First-principles data

monoclinic AgBO2 (C2/c) by DFT (PBEsol) -> average volume per atom 12.1 A^3/atom
orthorhombic lanthanum copper hafnium nitride LaCuHf2N4 (Cmcm), nitrogen-site arsenic (next to 4 Hf), 1 in every 16 substituted by r²SCANh -> calculated width of the largest electronic gap close to EF 0.958 eV, calculated electronic gap between occupied and empty levels 0.958 eV